DFT (r2SCAN) predicts that the Hf-Pd-Cu compound Hf2PdCu (P4/mmm) has a mean atomic volume of 17.4 Å³/atom.